zincblende GaP in F$\bar{4}$3m, no. 216, uniaxially strained by -2% along [110] by PBE0@PBE -> theoretical band gap 2.70 eV [measured: unstrained GaP (sphalerite, F-43m): band gap = 2.24 eV (298 K)]